compound & symmetry & case & theory & result \\
\hline
Co4 Ge1 Mo4 Si3 & No. 5 & Si-site As (site 1 of 2), substituted fraction x = 1/9 & r²SCAN & electronic DOS in a window of about ±0.4 eV centered on the Fermi energy 0.645 states/eV per atom \\
L12 Pt3Sn & Pm-3m & Co substituting for Pt, 1 in 24 & r²SCAN & electronic DOS in a window of about ±0.4 eV centered on the Fermi energy 0.322 states/eV per atom; spin polarization P close to the Fermi level -20.62 %; maximum atom-resolved spin moment 2.007 Bohr magnetons \\